{"formula": "6H-perovskite Ba3LaIr2O9(021) surface", "case": "BaO termination above BaO and Ba2O6", "xc": "DFT-r2SCAN", "WF [eV]": 3.1}